compound  space group  system  functional  remark  result
ZrO$_{2}$:Ca (Pca2₁, 3.12% cation-site substitution, 1.56% of O sites vacant for charge balance)  -  (111) layer strained biaxially by +3%, random alloy modelled by a single Zr$_{31}$CaO$_{63}$ SQS, no domain walls, long axis as 1 and polarization direction as 3, fluorite taken as the nonpolar reference  r2SCAN meta-GGA  not checked against measurements; the polar phase is strongly distorted  elastic constant C$_{44}$ 59 GPa; elastic constant C$_{55}$ 14 GPa; elastic constant C$_{66}$ 60 GPa
reaction Cu(acac)2* → Cu(acac)* + acac* on Al-terminated θ-CuAl2(001)  -  acac: acetylacetonate  harmonic transition-state theory on RPBE//rev-vdW-DF2  the saddle has no imaginary mode on a rigid slab; the surface itself rearranges; it probably has a faster way to split  log10 of the fraction of gas-phase collisions with the surface that lead to reaction at 300 °C 0.0
shorted SrRuO$_{3}$(001)/PbZr$_{0.5}$Ti$_{0.5}$O$_{3}$(001)/SrRuO$_{3}$(001) MFM stack (tetragonal P4mm ferroelectric, SrO electrode termination)  -  17 cation planes thick, ending in (Zr,Ti)O2, ordered alloy, cubic perovskite SrRuO3 strained to fit the film, abrupt single-domain model, planes counted from the interface that the polarization points away from  r²SCAN+rVV10  not checked against measurements  out-of-plane polar cation–anion displacement in cation layer 13 0.28 Å; out-of-plane polar cation–anion displacement in cation layer 14 0.37 Å; out-of-plane polar cation–anion displacement in cation layer 15 0.28 Å; out-of-plane polar cation–anion displacement in cation layer 16 0.37 Å; out-of-plane polar cation–anion displacement in cation layer 17 0.25 Å
Hf2Si  I4/mcm  stoichiometric crystal  RPBE + transition-state theory with r²SCAN vibrations  the same calculation in r2SCAN missed its lab check on diffusion in compounds; a lower path may exist  local Arrhenius slope −k$_{B}$ ∂ln D/∂(1/T) at 300 °C for net-transport, non-tracer D of Si along c 3.99 eV; log10 of the mass-transport (non-tracer) diffusion coefficient of Si along the c axis in cm²/s at 100 °C -53.9; log10 of the mass-transport (non-tracer) diffusion coefficient of Si along the c axis in cm²/s at 300 °C -35.1; log10 of the mass-transport (non-tracer) diffusion coefficient of Si along the c axis in cm²/s at 400 °C -29.9
a free-standing (011) film of 12 cation layers cut from polar orthorhombic (Pca21) Hf0.5Zr0.5O2  -  polar axis c, Hf and Zr in alternate planes, with 1 × (F⁻ added on the positive face and O replaced by F on the negative face) per 37 Å² cell  r²SCAN+rVV10  not checked against measurements; rough, as the bare film leaves this phase  energy change relative to the clean slab per surface charge pair added, with HF uptake and H$_{2}$O release (negative if favourable) -2.922 eV
P21/c ZrO$_{2}$ with 3.12% of the cations replaced by Pb, charge-balanced by O vacancies at 1.56% site concentration  -  fully relaxed, single Zr$_{31}$PbO$_{63}$ SQS  r2SCAN meta-GGA  -  average clamped static dielectric constant 20.7; smallest principal static relative permittivity, strain-clamped 17.2; ε$_{2}$^S (static, ε$_{1}$^S ≤ ε$_{2}$^S ≤ ε$_{3}$^S, principal values) 22.0; largest principal low-frequency dielectric constant, clamped (fixed strain) 23.0
fluorite-type CoSi$_{2}$  -  zirconium at the cobalt position (ZrCo)  GGA-PBEsol  not checked against measurements  minimum principal component of the elastic dipole tensor (positive = expansive) 6.1 eV; middle principal value of the elastic dipole tensor P$_{ij}$ (positive = expands the crystal) 26.6 eV; largest principal value of the elastic dipole tensor (positive for lattice expansion) 26.6 eV
amorphous SiO$_{2}$ with 4.1 OH per 100 Å² of surface  -  methoxo(methyl)bis(methylcyclopentadienyl)hafnium adsorbed on a full inhibitor layer of acetic acid (bound by AcOH + OH* → C2H3O2* + H2O; 3.4 per nm²), 1.45 nm² supercell  transition-state theory on r²SCAN+rVV10  not checked against measurements; one patch of a glass that a learned potential made; the slab has a lower form; with estimated vibrations  Arrhenius parameter E$_{a}$ of molecular desorption at 250 °C 0.75 eV; base-10 logarithm of the Arrhenius A factor for non-dissociative desorption in s⁻¹ at 250 °C 18.8; log10 k$_{des}$ (k$_{des}$ in s⁻¹) for desorption of the intact molecule at 150 °C 9.7; log10 k$_{des}$ (k$_{des}$ in s⁻¹) for desorption of the intact molecule at 250 °C 11.5; log10 k$_{des}$ (k$_{des}$ in s⁻¹) for desorption of the intact molecule at 350 °C 12.6
adsorbed Al(iPr-MeAMD)Cl$_{2}$ on NiAl(110) with both Al and Ni in the top layer  -  iPr-amd: N,N'-diisopropylacetamidinate  optB88-vdW//rev-vdW-DF2  the same calculation in rev-vdW-DF2 missed its lab check  adsorption energy (negative values indicate binding) -1.33 eV; formation energy relative to Al(s), CH$_{4}$(g), NH$_{3}$(g), HCl(g) and H$_{2}$(g) 1.31 eV
reaction TiCl4* + Si* → TiCl3* + SiCl* on Si-terminated C54-TiSi2(111)  -  -  rev-vdW-DF2  this method missed its lab check; the surface itself rearranges  activation energy E$_{a}$ (reference: reactants adsorbed separately) 0.55 eV
gas-phase dissociative ionization e⁻ + Se(SiMe3)Cl → Se(SiMe3)⁺ + Cl + 2 e⁻  -  -  ωB97M-V//ωB97X-D3(BJ)  not checked against measurements  reaction threshold energy from thermochemistry at 0 K 11.05 eV
an extra V atom in amorphous SiO2  -  charge +2, Fermi level at mid-gap, mean over cells' lowest sites  HSE06 on r²SCAN geometries  not checked against measurements; a learned potential made the glass  solution energy relative to an isolated V atom -2.96 eV
amorphous HfOF2  -  reaction Hf(CH3)2* + F* + Al(CH3)3(g) → Hf(CH3)3* + AlF(CH3)2(g) at a top Hf atom (originally bonded to 6 F), 1.39 nm² cell  RPBE//r²SCAN+rVV10  not checked against measurements; one site of one small amorphous model  energy change on ligand uptake 0.10 eV
gas-phase reaction MoF3(OH)2 → MoF3(OH) + OH  -  -  ωB97M-V//PBE0-D3(BJ)  not checked against measurements  bond dissociation enthalpy, ΔH_298 331.8 kJ mol⁻¹; Δ$_{r}$G (298 K, 1 bar) 280 kJ mol⁻¹; Δ$_{r}$G (500 K, 1 bar) 245 kJ mol⁻¹; Δ$_{r}$G (700 K, 1 bar) 211 kJ mol⁻¹
near-interface O vacancy with added NH, for a-Al$_{2}$O$_{3}$ on a-InGaZnO$_{4}$  -  z = 2.4 Å into amorphous InGaZnO$_{4}$, with z = 0 at interface 1  r2SCAN meta-GGA  one site in one model; this method missed its lab check  N-H bond length, charge state 0 1.014 Å; ω$_{e}$ of the N-H stretch, charge state 0 3473 cm-1; anharmonic N-H stretch wavenumber, charge state 0 3295 cm-1; harmonic N-D stretching-mode wavenumber in the 0 charge state 2538 cm-1; anharmonic N-deuterium stretching vibrational frequency in the 0 charge state 2443 cm-1
substitutional O on one Si site 1.4 Å below the Si-terminated NiSi$_{2}$(111) surface  -  O shifts off the site during geometry optimization  RPBE on rescaled rev-vdW-DF2 geometries  the same calculation in rev-vdW-DF2 missed its lab check on pure metals; metastable, as the impurity lies lower away from the site  O-for-Si substitutional energy with μ(O) = E(H$_{2}$O, gas) − E(H$_{2}$, gas) and μ(Si) = E(solid Si) per atom 1.99 eV; ΔE$_{seg}$ (this site minus the equivalent site at 4.6 Å depth) 0.05 eV
NH$_{2}$⁺ + WCl$_{3}$ + 2e⁻ fragmentation channel of gas-phase WCl$_{3}$(NH$_{2}$) under electron impact  -  -  B2GP-PLYP-D3(BJ)//ωB97X-D3(BJ)  not checked against measurements  reaction threshold energy from thermochemistry at 0 K 14.75 eV
Al at the coincidence interface of Cu(111) with N-terminated TiN(111)  -  one solute atom per 0.66 nm², matched at 4:3 surface cells, rotated by 30°, TiN strained by -2.4% and -2.4%  GGA-PBEsol  the same calculation in r2SCAN missed its lab check; an idealized interface, with no sites tried inside the TiN  free-surface minus interface segregation energy per solute atom (Rice-Wang, negative = embrittling), with the solute on the TiN fracture surface -1.01 eV
BaPd2Sb2  I4/mmm  r2SCAN structure  r²SCAN + Boltzmann transport with a constant relaxation time  this method missed its lab check on Hall coefficients for a constant mean free path; without dispersion, so weakly bound layers or chains may lie too far apart  ordinary low-field Hall coefficient R$_{H}$ for B ∥ a at 295 K (negative for electrons) 2.59 ×10⁻¹⁰ m³/C; low-field ordinary Hall coefficient R$_{H}$ at 295 K for B ∥ c -0.835 ×10⁻¹⁰ m³/C; direction-averaged ordinary low-field Hall coefficient R$_{H}$ at 295 K (negative for electrons) 1.45 ×10⁻¹⁰ m³/C
a-In–Ga–Zn–O with cation ratio In:Ga:Zn = 3:2:1  -  In atom (bonded to 5 O; 3.16 Å from the defect) at interstitial H (charge -1; as a hydroxyl; nearest metals Ga at 2.3 Å, Zn at 2.5 Å, Ga at 2.6 Å, In at 2.8 Å and In at 2.8 Å)  r2SCAN meta-GGA  not checked against measurements; a learned potential made the glass; metals trap two of the electrons, and in HSE06 such forms are almost never as stable as charge +1; includes a lasting rearrangement of the glass; without the cell's charged background, about 0.2 eV higher per unit of positive charge; with the core hole its sign may differ  ΔE$_{B}$(In 1s, initial state) with respect to the pristine-film In average -0.15 eV; In 1s binding energy shift in the initial-state approximation, relative to the same atom without the defect -0.03 eV
monoclinic ZrO2  P21/c  Cl on O's site next to interstitial H, charge 0, at a 3-fold site of O, C1 symmetry, local vibrational mode: the 2nd highest of 3  PBEsol at r²SCAN's lattice  -  vibrational wavenumber in the harmonic approximation using a cell with 72 sites and a single k point 1088 cm-1
wurtzite AlN with Zn on 16.7% of the cation sites and Hf on 16.7% of the cation sites  -  (0001) film at 0% biaxial strain, one quasi-random Al32Zn8Hf8N48 cell, single domain  GGA-PBEsol  not checked against measurements  elastic constant C$_{11}$ 301 GPa; elastic constant C$_{12}$ 139 GPa; elastic constant C$_{13}$ 122 GPa; elastic constant C$_{33}$ 243 GPa; elastic constant C$_{44}$ 87 GPa
CH$_{3}$ adsorbed on CH-precovered Ir(111) with 7.8 CH per nm²  -  surface cell area 1.03 nm²  rev-vdW-DF2  -  minimum adsorbate–surface C–Ir distance 2.13 Å; adsorbate C–H bond length 1.10 Å
free-standing HfO$_{2}$ slab (parent phase: polar orthorhombic Pca21, orientation: (001), cation layers: 6)  -  bulk polarization along c, N in place of O on the positive termination and H⁺ bound to the negative one, 1 of each per 26 Å² cell  r²SCAN+rVV10  not checked against measurements  average bond length in cation layer 1 from the positive polar surface 2.043 Å; average bond length in cation layer 2 from the positive polar surface 2.128 Å; average bond length in cation layer 3 from the positive polar surface 2.132 Å; average bond length in cation layer 4 from the positive polar surface 2.132 Å; average bond length in cation layer 5 from the positive polar surface 2.132 Å; average bond length in cation layer 6 from the positive polar surface 2.095 Å
fluorosilicate glass (SiOF) with 7% F (modelled as Si36F8O68)  -  one Ar atom  PBE0-D3(BJ) on r²SCAN+rVV10 geometries  not checked against measurements; the glass is a bond-switching model  activation energy for permeation, from the gas phase to the top of the easiest path through the glass (median of 5 cells) 0.76 eV; median migration energy E$_{m}$ of 5 model cells (deepest site to the peak of the lowest-barrier path across the glass) 0.97 eV
non-crystalline Si$_{3}$N$_{4}$ with areal densities of 4.3 F and 4.3 NH per square nanometre  -  reaction N-H* + HfCl4 → N-HfCl3* + HCl, 1.16 nm² supercell  r²SCAN+rVV10  one patch of a glass that a learned potential made; the slab has a lower form  d$_{TS}$(H–Cl) of the bond formed in the reaction 1.41 Å; d$_{TS}$(Hf–N) of the bond formed in the reaction 2.07 Å; d$_{TS}$(N–H) of the bond cleaved in the reaction 1.55 Å; d$_{TS}$(Hf–Cl) of the bond cleaved in the reaction 2.96 Å; lower bound on the saddle-point imaginary frequency 219 cm-1; zero-point correction to the TS energy referenced to the separated reactants -0.13 eV
AlRu  #221  randomly placed interstitial C atoms, 11.8 defects per 100 lattice sites, static lattice, directionally averaged  r²SCAN + Kubo-Greenwood on PBEsol geometries  not checked against measurements  ρ$_{0}$ 87.6 μΩ·cm; concentration-normalised residual resistivity of the defects 7.4 μΩ cm per % of sites
aqueous Ge(OH)$_{2}$F-SiH$_{3}$ + HF reaction (Ge–Si cleavage, SiGe cluster model)  -  3 additional explicit water molecules, 1 M etchant, associative mechanism  ωB97M-V/C-PCM//B3LYP-D4  this method missed its lab check; ωB97M-V's barriers for Ge and SiGe are far above those from measured etch rates  ΔG‡(25 °C, largest rise from reactants or any earlier minimum) 193.1 kJ mol⁻¹; log₁₀(k$_{TST}$/s⁻¹) per bond (25 °C, [etchant] = 1 M) -21.0
ferroelectric NbLiO$_{3}$  #161  chromium interstitial (Cr$_{\mathrm{i}}$)  HSE06 hybrid DFT  a lower state may be missing; less sure for a partly filled d or f shell; an unsure finite-size correction; a charge may not be stable; the host's gap is unsure; the guest may have taken a host atom's site; this method missed its lab check  (6+/5+) transition level above the valence band 0.87 eV; (6+/5+) transition level below the conduction band 4.36 eV
polar Pca2₁ HfO$_{2}$ with cation-site Ta and anion-site N fractions of 3.12% and 1.56% respectively  -  at zero stress, single quasirandom Hf$_{31}$TaO$_{63}$N supercell without domain walls, tensor axes: 1 long axis, 3 along P (P = 0 in fluorite)  HSE06 hybrid DFT  not checked against measurements  elastic constant C$_{11}$ 379 GPa; elastic constant C$_{22}$ 425 GPa; elastic constant C$_{33}$ 420 GPa; elastic constant C$_{23}$ 135 GPa; elastic constant C$_{13}$ 107 GPa; elastic constant C$_{12}$ 142 GPa
TaN(100) (cubic, clean, distorted)  -  Cl atom (bonded to Si, and to Ta of the surface) of intact adsorbed SiMe3Cl, adsorbed at an areal density of 0.65/nm²  r²SCAN on r²SCAN+rVV10 geometries  the thin slab distorts; the surface is metastable, as it has a lower form; at best metastable, as a reacted form is lower; the hole is probably overscreened in this small cell  Bader atomic charge q(Cl) in the core-hole final state, hole charge counted -0.14 e; ΔN$_{Bader}$ of the adsorbate (core-hole state minus ground state, overestimates charge transfer) 0.46
gas-phase reaction W(iPr)Cl5 → WCl5 + iPr  -  -  a collision-limit estimate on PBE0-D3(BJ)  not checked against measurements; spin-orbit coupling is treated only roughly; at the collision or kT/h limit  log10 of an upper bound on the high-pressure rate constant in s⁻¹ at 300 °C 13.1; log10 of an upper bound on the high-pressure rate constant in s⁻¹ at 400 °C 13.1